First-principles data

Calculations on Ni2PdS4 [Cmmm] (at 6 GPa) with r2SCAN meta-GGA yield a d_max from S to its first coordination shell of 2.359 angstrom and a volume strain εV of -5.746 %.